Simulation summary

BEEF-vdW gives Rb2SeBr4I2 (space group C2/m) a formation energy from the elements of -1.05 eV/atom. DFT-r2SCAN gives Zr3AlC2N2 (space group P3m1, #156) a formation energy from the elements of -1.06 eV/atom. r2SCAN+D4 predicts that BaCa3SbTe2Cl (space group Immm) (remark: doubtful: it includes the strain energy of another functional's geometry) has a formation energy from the elements of -1.85 eV/atom. DFT-HSE06 predicts that ordered In2S2Te0.5Se0.5 (space group Imm2, #44) has a formation energy from the elements of -0.61 eV/atom.